DFT results

We ran HSE06 ΔSCF on r²SCAN+rVV10 geometries on an F atom (bonded to Si of the surface; accepting an H bond from N) of reacted F2 (split into FH2N (with NH2 from the slab, with no bond to the surface) and F (on Si)) on (0001) surface of β-Si3N4 with NH2 and NH coverages of 6.0 and 6.0 nm⁻² (θ = 0.67 nm⁻²) (remark: its lab check passed, but had no case like this; other products may be lower) and found that its F 1s binding energy (referenced to the vacuum level of the adsorbate-free surface, calibrated to one measured line) is 689.82 eV.
When an isolated neutral He–Sn atom pair (lowest state found, referenced to the free atoms) is calculated with scalar-relativistic CCSD(T) (remark: not checked against measurements), the two-body interaction energy at 1.4 Å separation is 4.227 eV, the two-body interaction energy at 1.5 Å separation is 2.863 eV, the two-body interaction energy at 1.6 Å separation is 1.964 eV, the two-body interaction energy at 1.8 Å separation is 0.950 eV, the two-body interaction energy at 2 Å separation is 0.463 eV and the two-body interaction energy at 2.2 Å separation is 0.219 eV.
When the reaction CH3C(O)2CHC(CH3)O* → acac* + O* on Ni(111) (acac: acetylacetonate) is calculated with r²SCAN+rVV10//rev-vdW-DF2 (remark: the same calculation in rev-vdW-DF2 missed its lab check), the activation energy from the adsorbed reactant is 0.14 eV.
We ran r²SCAN+rVV10 on Co 4-atom cluster supported on TiN(111) with a complete NH layer occupying the next layer of N sites (putative global minimum, unreacted with the surface) (remark: this method missed its lab check; rests on an intact structure that is metastable against reacting with the surface; an idealized termination) and found that its E_2 + E_2 − EN (adsorbed clusters, N the total number of atoms) is 0.51 eV.
When the silicon nitride wet-etch step in which water, aided by HF, cleaves the Si-N bond of the model cluster Si(NH2)3-N(SiH3)2 in aqueous solution (1 M etchant, 3 more waters treated explicitly, associative channel) is calculated with ωB97M-V/C-PCM//B3LYP-D4 (remark: this method missed its lab check; probably overstates the barrier, as another protonated group would leave first; ωB97M-V's Si-N barriers are far below those from measured etch rates), the Gibbs free energy barrier at 25 °C (largest rise from the reactants or any preceding minimum) is 94.0 kJ mol⁻¹ and the lg(k/s⁻¹) per bond from Eyring theory at 25 °C and c(etchant) = 1 mol/L is -3.7.
When rearranged bare β-Ga2O3(010) after HCl adsorption to a coverage of 0.7 nm⁻² (cell area 1.37 nm²) is calculated with r²SCAN+rVV10 (remark: a rebuilt layer, which a real surface needn't reach), the total number of ruptured back bonds in the cell is 2.
When a Mo atom (bonded to 2 O and 2 Cl, and to O of the surface) of intact adsorbed MoO2Cl2 on (2×2)-O_hcp/Ru(0001) at θ_O = 0.25 (θ = 0.99 nm⁻²) is calculated with PBEsol ΔSCF on r²SCAN+rVV10 geometries (remark: not checked against measurements; at best metastable, as a reacted form is lower; about the mean of a spin-split line; less sure for a transition metal in a compound), the Mo 3d5/2 core-level shift relative to Mo bonded to 2 O and 2 Cl in gas-phase MoO2Cl2 after adding the work function of the adsorbate-free surface is -4.54 eV.
We ran TASK on orthorhombic V3B4 [Immm] (remark: not checked against measurements) and found that its SF, summed over both spins is 32.4 Å⁻², its Fermi velocity averaged over the Fermi surface is 4.91 ×10⁵ m/s and its density of states at the Fermi level is 0.364 states/(eV atom).
We ran DFT (LDA) on wurtzite AlN with 8.33% Ca and 8.33% Ti on the cation sublattice ((0001) growth plane, -2% biaxial strain, one quasi-random Al40Ca4Ti4N48 simulation cell, free of domain walls) (remark: not checked against measurements) and found that its second-order elastic constant C11 is 355 GPa, its second-order elastic constant C12 is 166 GPa, its second-order elastic constant C13 is 128 GPa, its second-order elastic constant C33 is 335 GPa and its second-order elastic constant C44 is 87 GPa.
When the initial uptake of methylsilane with no inhibitor on bare Si(100), with buckled dimers (p(2×2)) versus methylated amorphous SiO2 (a model of SiOCH), with 2.8 Si-CH3 and 1.4 OH per nm² (precursor partial pressure 10 Pa) is calculated with transition-state theory on HSE06-D3(BJ)//r²SCAN+rVV10 (no better than guessing on published processes) (remark: r2SCAN+rVV10 missed its lab check on sticking probabilities; first steps on ideal surfaces, not a film's selectivity; one patch of a glass that a learned potential made; the limits are for a further step that takes 1 s or no time; the slab may have a lower form; this approach missed its lab check on selectivity; uptake on bare Si may be too low), the lower bound for the base-10 logarithm of the ratio of uptake rates on clean, unterminated Si versus SiOCH at 600 °C is 7.9 and the high end of the range of log10(rate of uptake on adsorbate-free Si / rate on SiOCH) at 600 °C is 8.9.
When the reaction O-H* + Ir(MeCp)(chd) → O-Ir(chd)* + MeCpH (first ligand exchange; chd = 1,3-cyclohexadiene) on α-cristobalite SiO2(101) surface with a single-silanol density of 4.9 nm⁻² (surface supercell of 1.63 nm²) is calculated with ωB97M-V//r²SCAN+rVV10 (remark: r2SCAN+rVV10 missed its lab check on barriers), the activation energy from the adsorbed state is 1.80 eV, the ETS relative to separated reactants is 0.83 eV, the reverse barrier from the adsorbed products is 0.67 eV and the maximum uphill energy along the full pathway through desorption, from any state to any later one is 2.66 eV.
We ran RPBE//r²SCAN+rVV10 on the reaction AlMe2(OiPr) → AlMe(OiPr)* + Me* (AlMe2(OiPr) = isopropoxodimethylaluminium) on bare copper(111) (supercell area of 0.88 nm²) (remark: r2SCAN+rVV10 missed its lab check on barriers) and found that its activation barrier from the adsorbed state is 0.47 eV and its ETS relative to the separated reactants is 0.84 eV.